Simulation summary

## InGaSe2 (space group P63mc), sheet, 3 layers
DFT (LDA) results
remark: doubtful
ionization potential: 5.3 eV